isolated Rh adatom on the clean (010) surface of NiSi (space group Pnma, shortest axis b) / transition-state theory on RPBE with r2SCAN+rVV10's prefactor (remark: the same calculation in r2SCAN+rVV10 missed its lab check on barriers; probably depends on the cell's size; the thin slab distorts; the surface is metastable, as it has a lower form) / rate per path of hopping in the easiest direction (25 °C) 5.5e-07 s⁻¹ / rate per path of hopping in the easiest direction (100 °C) 0.0035 s⁻¹ / rate per path of hopping in the easiest direction (250 °C) 75 s⁻¹ / rate per path of hopping in the easiest direction (400 °C) 19000 s⁻¹
amorphous Al2O3 with 7.2 OH per nm², reaction O-H* + MoO2Cl2 → O-MoO2Cl* + HCl at a full inhibitor layer of hexanethiol (bound by HexSH + OH* → C6H13S* + H2O; 4.5 per nm²), less one molecule per cell,, 1.11 nm² cell / optB88-vdW//r2SCAN+rVV10 (remark: not checked against measurements; one patch of a glass that a learned potential made; the separated products may be too high; the slab has a lower form) / reaction energy (from the separated reactants to the separated products) 0.34 eV
Si2N2O (Cmc21), Fe on Si's site, charge +1, spin 3/2, about C1 symmetry, nucleus: Fe with 1 O at 1.74 Å and 3 N at 1.79 to 1.80 Å, part of the defect and with the most spin / HSE06 (remark: transition-metal guests' couplings missed their lab check; the ground state is unsure; the orbital term is left out, and may be large) / principal ⁵⁷Fe hyperfine value (smallest in size) -10.7 MHz / principal ⁵⁷Fe hyperfine value (middle in size) -12.7 MHz / principal ⁵⁷Fe hyperfine value (largest in size) -17.3 MHz / core-polarization part of the isotropic ⁵⁷Fe hyperfine coupling -32.9 MHz
a-InGaZnO4 (low density, 4.75 g/cc), O atom (of those within 4 Å) whose 1s level changes most at an O vacancy holding one H (charge +1) / LAK on r2SCAN geometries (remark: such values missed their lab check; a learned potential made the glass; some sites include a lasting rearrangement of the glass) / size of the quadrupole coupling C_Q of ¹⁷O (mean over 23 sites) 3.67 MHz / size of the quadrupole coupling C_Q of ¹⁷O (lowest of 23 sites) 1.55 MHz / size of the quadrupole coupling C_Q of ¹⁷O (highest of 23 sites) 5.55 MHz / scatter (1σ) of the size of the quadrupole coupling C_Q of ¹⁷O (over 23 sites) 1.33 MHz / size of the quadrupole coupling C_Q of ¹⁷O (mean over the 3 sites where it's bonded to 2 In and 1 Ga) 5.06 MHz / size of the quadrupole coupling C_Q of ¹⁷O (mean over the 3 sites where it's bonded to 2 In, 1 Ga and 1 Zn) 2.74 MHz